DFT results

Q: What does r²SCAN give for magnesium solute at the Σ11[1-10](113) symmetrical tilt grain boundary in face-centered cubic iridium (segregation site: most compressed Ir, boundary area per solute atom = 0.86 nm²) (remark: this method missed its lab check)?
A: The E_seg relative to a substitutional site in bulk Ir (negative if bound) is 0.01 eV.